Simulation summary

According to r2SCAN meta-GGA, orthorhombic MgRh$_6$Zn$_5$ [Immm, No. 71] has an absorptive part of the interband relative permittivity at 3 eV of 11 and an absorptive part of the interband relative permittivity at 5 eV of 4.9.